1. LaScZn4 (P6/mmm): r²SCAN Im ε_inter at ħω = 3 eV 7.4, Im ε_inter at ħω = 5 eV 8.6
2. La3Cu4P4 (Immm): r²SCAN Im ε_inter at ħω = 0.5 eV 31, Im ε_inter at ħω = 0.75 eV 24, Im ε_inter at ħω = 1 eV 24, Im ε_inter at ħω = 1.25 eV 17, Im ε_inter at ħω = 1.5 eV 12, Im ε_inter at ħω = 2 eV 17
3. HfPd4Zn2Sn (P4/mmm): r²SCAN Im ε_inter at ħω = 0.5 eV 50, Im ε_inter at ħω = 0.75 eV 31, Im ε_inter at ħω = 1 eV 19, Im ε_inter at ħω = 1.25 eV 20, Im ε_inter at ħω = 1.5 eV 15, Im ε_inter at ħω = 2 eV 11
4. Sn2Bi (Fmmm): r²SCAN+rVV10 Im ε_inter at ħω = 0.5 eV 205, Im ε_inter at ħω = 0.75 eV 105, Im ε_inter at ħω = 1 eV 61, Im ε_inter at ħω = 1.25 eV 43, Im ε_inter at ħω = 1.5 eV 34, Im ε_inter at ħω = 2 eV 16
5. Bi2Se (P-3m1): r²SCAN+rVV10 Im ε_inter at ħω = 0.5 eV 45, Im ε_inter at ħω = 0.75 eV 21, Im ε_inter at ħω = 1 eV 12, Im ε_inter at ħω = 1.25 eV 8.7, Im ε_inter at ħω = 1.5 eV 17, Im ε_inter at ħω = 2 eV 36
6. Au4Sn (C2/m): r²SCAN Im ε_inter at ħω = 0.5 eV 55, Im ε_inter at ħω = 0.75 eV 63, Im ε_inter at ħω = 1 eV 62, Im ε_inter at ħω = 1.25 eV 47, Im ε_inter at ħω = 1.5 eV 36, Im ε_inter at ħω = 2 eV 17
7. Sc3Pd12Cu (P4/mmm): r²SCAN Im ε_inter at ħω = 3 eV 13, Im ε_inter at ħω = 5 eV 7.0
8. ZrCo2Al5 (I4/mmm): r²SCAN Im ε_inter at ħω = 3 eV 14, Im ε_inter at ħω = 5 eV 12
9. AgGa14Al (P4/mmm): r²SCAN Im ε_inter at ħω = 0.5 eV 273, Im ε_inter at ħω = 0.75 eV 132, Im ε_inter at ħω = 1 eV 87, Im ε_inter at ħω = 1.25 eV 71, Im ε_inter at ħω = 1.5 eV 45, Im ε_inter at ħω = 2 eV 18
10. Y5Ta2O12 (C2/m): r²SCAN Im ε_inter at ħω = 3 eV 0.13, Im ε_inter at ħω = 5 eV 0.74
11. BaAgAu2In (I-4m2): r²SCAN Im ε_inter at ħω = 3 eV 5.8, Im ε_inter at ħω = 5 eV 5.2
12. MgPd4Ga3 (R3): r²SCAN Im ε_inter at ħω = 3 eV 10, Im ε_inter at ħω = 5 eV 6.5